Calculated properties

With HSE, we obtain for the W-vacancy pair (W_Hf–V_O) in ordered Hf₀.₅Zr₀.₅O₂ (Pc) (polar orthorhombic phase, Hf and Zr in alternate (001) planes, charge -1, spin 1/2, on the O site with 1 Hf and 2 Zr at a mean 2.11 Å, about C1 symmetry, nucleus: Zr with 7 O at 2.03 to 2.32 Å, 3.44 Å from the atom with the most spin) (remark: this charge is never the stable one; the ground state is unsure) a net spin on the atom (in its Voronoi cell) of 0.007 electrons, a net s spin on the atom (in its PAW sphere) of 0.002 electrons and a net d spin on the atom (in its PAW sphere) of 0.005 electrons.
Calculations on the Cl-Hf pair (Cl_O–Hf_Zr) in m-zirconia (charge 0, spin 1/2, on the O site with 3 Zr at a mean 2.09 Å, about C1 symmetry, nucleus: Cl with 1 Hf at 2.42 Å, 2 Zr at 2.44 to 2.59 Å and 3 O at 2.65 to 2.70 Å, part of the defect, 2.44 Å from the atom with the most spin) with PBEsol on HSE06 geometries yield a net spin on the atom (in its Voronoi cell) of 0.013 electrons.
With HSE, we obtain for Ir on Hf's site in monoclinic HfO2 (P21/c) (charge +2, spin 3/2, about C1 symmetry, nucleus: Hf with 7 O at 2.03 to 2.23 Å, 3.21 Å from the atom with the most spin) (remark: the ground state is unsure) a net spin on the atom (in its Voronoi cell) of 0.000 electrons, a net p spin on the atom (in its PAW sphere) of 0.001 electrons and a net d spin on the atom (in its PAW sphere) of -0.003 electrons.
With DD-PBE0 on HSE06 geometries, we obtain for the Si-Si pair (Si_C–Si_C) in 4H-silicon carbide (P6₃mc) (4H polytype, charge +1, spin 1/2, on the hexagonal site of C and the hexagonal site of C, about Cs symmetry, nucleus: Si with 4 C at 1.86 to 1.89 Å, 3.75 Å from the atom with the most spin, mean of 2 alike) a net spin on the atom (in its Voronoi cell) of 0.004 electrons.
Calculations on Au on Si's site next to interstitial Mn in diamond cubic Si (Fd-3m) (charge +1, spin 3/2, about C3v symmetry, nucleus: Mn with 9 Si at 2.51 to 2.77 Å and 1 Au at 2.57 Å, part of the defect and with the most spin) with r2SCAN on HSE06 geometries (remark: may be spin-contaminated; sensitive to the k-mesh) yield a net spin on the atom (in its Voronoi cell) of 3.734 electrons.
Calculations on a Ti-on-Hf substitution (Ti_Hf) in zircon-type hafnium silicate (charge +1, spin 1/2, about C1 symmetry, nucleus: Hf with 8 O at 2.06 to 2.32 Å, 2.13 Å from the atom with the most spin) with DD-PBE0 on HSE06 geometries yield a net spin on the atom (in its Voronoi cell) of -0.013 electrons.
Calculations on the Sb-vacancy pair (Sb_Ge–V_Ge) in diamond-cubic germanium (Fd3̄m) (at the measured lattice, charge -1, spin 1, about C3v symmetry, nucleus: Ge with 3 Ge at 2.48 to 2.50 Å, with the most spin, mean of 3 alike) with r2SCAN on HSE06 geometries (remark: the ground state is unsure; probably depends on the cell's size) yield a net spin on the atom (in its Voronoi cell) of 0.202 electrons.
With HSE, we obtain for Cu on La's site in hexagonal La2O3 (P-3m1) (charge -1, spin 1/2, about Cs symmetry, nucleus: La with 7 O at 2.33 to 2.95 Å, 4.01 Å from the atom with the most spin) a net spin on the atom (in its Voronoi cell) of 0.003 electrons, a net p spin on the atom (in its PAW sphere) of 0.001 electrons and a net d spin on the atom (in its PAW sphere) of 0.001 electrons.
With r2SCAN on HSE06 geometries, we obtain for a Si-on-P substitution (Si_P) in zincblende gallium phosphide (F4̄3m) (charge 0, spin 1/2, about Cs symmetry, nucleus: Ga with 1 Si at 2.36 Å and 3 P at 2.36 to 2.38 Å, 2.36 Å from the atom with the most spin) (remark: probably depends on the cell's size; sensitive to the k-mesh) a net spin on the atom (in its Voronoi cell) of 0.000 electrons.
With PBEsol on HSE06 geometries, we obtain for the Mn-vacancy pair (Mn_Ga–V_N) in wurtzite gallium nitride (charge +2, spin 3/2, about Cs symmetry, nucleus: Mn with 3 N at 1.90 to 1.91 Å, part of the defect and with the most spin) (remark: may be spin-contaminated) a net spin on the atom (in its Voronoi cell) of 3.293 electrons.
Calculations on the F-Sc pair (F_O–Sc_Mg) in periclase (magnesium oxide) (charge 0, spin 1, about Cs symmetry, nucleus: Sc with 5 O at 2.19 to 2.26 Å and 1 F at 2.34 Å, part of the defect and with the most spin) with HSE (remark: the ground state is unsure) yield a net spin on the atom (in its Voronoi cell) of 0.938 electrons, a net s spin on the atom (in its PAW sphere) of 0.031 electrons, a net p spin on the atom (in its PAW sphere) of 0.027 electrons and a net d spin on the atom (in its PAW sphere) of 0.844 electrons.
With r2SCAN on HSE06 geometries, we obtain for the C-Zr pair (C_Si–Zr_Si) in α-quartz silica (P3₂21) (charge -1, spin 1/2, about C1 symmetry, nucleus: Si with 4 O at 1.61 to 1.63 Å, 2.57 Å from the atom with the most spin) (remark: a lower, rearranged state exists) a net spin on the atom (in its Voronoi cell) of 0.001 electrons.
With HSE, we obtain for C on N's site next to Si on B's site in h-BN (P63/mmc) (at the measured lattice, charge +1, spin 1/2, about Cs symmetry, nucleus: Si with 3 N at 1.67 to 1.94 Å and 1 C at 1.74 Å, part of the defect, 1.74 Å from the atom with the most spin) a net spin on the atom (in its Voronoi cell) of 0.025 electrons, a net s spin on the atom (in its PAW sphere) of -0.004 electrons, a net p spin on the atom (in its PAW sphere) of 0.001 electrons and a net d spin on the atom (in its PAW sphere) of 0.015 electrons.
Calculations on the N-Y pair (N_O–Y_Zr) in zircon-type ZrSiO₄ (charge 0, spin 1, about Cs symmetry, nucleus: O with 1 Si at 1.60 Å and 2 Zr at 2.14 to 2.28 Å, 2.7 Å from the atom with the most spin, mean of 2 alike) with r2SCAN on HSE06 geometries yield a net spin on the atom (in its Voronoi cell) of 0.038 electrons.
Calculations on the N-Zr pair (N_O–Zr_Al) in alpha-alumina (R3̄c) (charge -1, spin 1/2, about C1 symmetry, nucleus: Zr with 1 N at 2.06 Å and 5 O at 2.07 to 2.22 Å, part of the defect and with the most spin) with r2SCAN on HSE06 geometries yield a net spin on the atom (in its Voronoi cell) of 0.686 electrons.
Calculations on a Mn-on-Ga substitution (Mn_Ga) in β-gallium oxide (charge -1, spin 5/2, on the Ga site with 6 O at a mean 2.00 Å, about Cs symmetry, nucleus: Mn with 6 O at 2.06 to 2.25 Å, part of the defect and with the most spin) with DD-PBE0 on HSE06 geometries yield a net spin on the atom (in its Voronoi cell) of 4.630 electrons.